At the r2SCAN+rVV10//rev-vdW-DF2 level, the reaction Hf(NH2)I4* → Hf(NH2)I3* + I* on Hf/N-terminated HfN(100) (remark: the same calculation in rev-vdW-DF2 missed its lab check) shows an Ea from the adsorbed reactant of 0.25 eV.